First-principles data

| Compound | Symmetry | Theory | Result |
|---|---|---|---|
| Ca3MgAu6Ge4 | Imm2 | DFT-r2SCAN | average Bader charge of Ca 1.44 e; average Bader charge of Mg 1.60 e; average Bader charge of Au -0.86 e; average Bader charge of Ge -0.19 e |
| YAuTe2 | Cm | r²SCAN+rVV10 | average Bader charge of Y 1.83 e; average Bader charge of Au -0.58 e; average Bader charge of Te -0.62 e |
| Rb2RaBr4 | I-42d | r²SCAN+rVV10 | average Bader charge of Rb 0.84 e; average Bader charge of Ra 1.60 e; average Bader charge of Br -0.82 e |
| orthorhombic La₃Ga₂Ge₃ | #63 | DFT-r2SCAN | average Bader charge of La 1.38 e; average Bader charge of Ga -0.58 e; average Bader charge of Ge -0.99 e |
| tetragonal LaMg₉Al₂ | #141 | DFT-r2SCAN | average Bader charge of La 1.18 e; average Bader charge of Al -4.08 e |
| triclinic C₂₄H₂₄B₂O₆ | #2 | r²SCAN+rVV10 | average Bader charge of C 0.09 e; average Bader charge of H 0.04 e; average Bader charge of B 2.25 e; average Bader charge of O -1.30 e |
| tetragonal ZrTa₂Ga₂ | #127 | DFT-r2SCAN | average Bader charge of Zr 1.23 e; average Bader charge of Ta 0.49 e; average Bader charge of Ga -1.10 e |
| Ca3AuSb | P21/m | r²SCAN+rVV10 | average Bader charge of Ca 1.32 e; average Bader charge of Au -1.64 e; average Bader charge of Sb -2.31 e |
| Bi2HgNpO8 | Cmmm | DFT-r2SCAN | average Bader charge of Bi 2.17 e; average Bader charge of Hg 1.10 e; average Bader charge of Np 2.93 e; average Bader charge of O -1.05 e |
| orthorhombic SiO₂ | #64 | DFT-r2SCAN | average Bader charge of Si 3.38 e; average Bader charge of O -1.69 e |
| hexagonal ZrNiP | #187 | DFT-r2SCAN | average Bader charge of Zr 1.74 e; average Bader charge of Ni -0.61 e; average Bader charge of P -1.14 e |
| monoclinic SrHf(PO₄)₂ | #12 | DFT-r2SCAN | average Bader charge of Sr 1.73 e; average Bader charge of Hf 2.83 e; average Bader charge of P 3.89 e; average Bader charge of O -1.54 e |